Calculated properties

- antiperovskite InSm3N: r2SCAN crystallographic density Dx 8.01 g/cc, energy relative to competing phases -117 meV atom⁻¹, electronic density of states at the Fermi level N(EF) 0.36 per eV per atom
- Ni3LiSi (space group Cmcm, No. 63): r2SCAN crystallographic density Dx 6.81 g/cc, energy relative to competing phases 27 meV atom⁻¹, atomisation energy per atom 4.40 eV/atom, electronic density of states at the Fermi level N(EF) 0.59 per eV per atom
- GaIr7 (space group Fm-3m, No. 225): r2SCAN crystallographic density Dx 20.71 g/cc, energy relative to competing phases 20 meV atom⁻¹, atomisation energy per atom 6.68 eV/atom, electronic density of states at the Fermi level N(EF) 0.70 per eV per atom
- Mg6SeS5 (space group C2/m, No. 12): r2SCAN crystallographic density Dx 2.95 g/cc, energy relative to competing phases 9 meV atom⁻¹, atomisation energy per atom 3.93 eV/atom